First-principles data

PET-OMat-S (machine-learned potential) run on Ba2 Ga1 P1 Sn1 (P1̄, triclinic), Hᵢ×, 30 atoms per supercell, pure elements as reference finished: defect formation energy = 0.15 eV
r2SCAN meta-GGA run on N6 Nb2 Ti1 V3 (P1, triclinic), neutral vanadium-on-Nb antisite defect (site 1 of 2), 36 atoms per supercell, pure elements as reference (remark: doubtful: it includes the strain energy of another functional's geometry) finished: defect formation energy = -0.11 eV
HSE06 hybrid DFT run on Au1 Nb1 Ti1 (P4/nmm, tetragonal), Au_Ti×, 24 atoms per supercell, pure elements as reference (remark: doubtful: it includes the strain energy of another functional's geometry) finished: defect formation energy = 0.96 eV
MACE-MPA-0 (machine-learned potential) run on Br9 Cs5 Nb2 S4 (Immm, orthorhombic), Nb_Br× (site 1 of 3), 40 atoms per supercell, pure elements as reference finished: defect formation energy = 8.55 eV
r2SCAN meta-GGA run on Co2 Mg1 V1 (P4/mmm, tetragonal), Va_Mg×, 32 atoms per supercell, pure elements as reference (remark: doubtful) finished: defect formation energy = 2.72 eV
r2SCAN meta-GGA run on ordered In₀.₅Al₀.₅P₀.₂₅Sb₀.₇₅ (P4̄m2, tetragonal), Sb_P×, 32 atoms per supercell, pure elements as reference finished: defect formation energy = 0.21 eV
DFT (PBEsol) run on Pd5 Sn1 (Cmmm, orthorhombic), Vac_Pd× (site 1 of 3), 36-atom host supercell, Pd-rich regime finished: defect formation energy = 0.92 eV
AM05 run on Ir1 Mn3 (Pm3̄m, cubic), Cᵢ×, 32-atom host supercell, Mn-rich regime (remark: doubtful: it includes the strain energy of another functional's geometry) finished: defect formation energy = -1.15 eV